- monoclinic CsBi(CO3)2 (C2/c, No. 15): r²SCAN principal EFG component Vzz at the Cs site -4.50 ×10²¹ V/m², EFG asymmetry (Cs) 0.21, size of the Cs NMR quadrupolar coupling CQ 0.373 MHz, frequency of the uppermost Cs NQR line 0.080 MHz, principal EFG component Vzz at the Bi site 25.3 ×10²¹ V/m², EFG asymmetry (Bi) 0.17
- orthorhombic V3OF7 (C2221, No. 20): r2SCAN+U shifted to the HSE06 gap index of refraction along a at a wavelength of 589 nm 1.58, real part of the refractive index for E ∥ b at 589 nm 1.64, c-axis refractive index at 589 nm 3.18